* α-quartz SiO2 in P3221, interstitial N: r²SCAN with HSE06 band edges (remark: a lower state may be missing; such peaks were too low in GaN) emission maximum assuming radiative hole capture by a center of charge -1 2.54 eV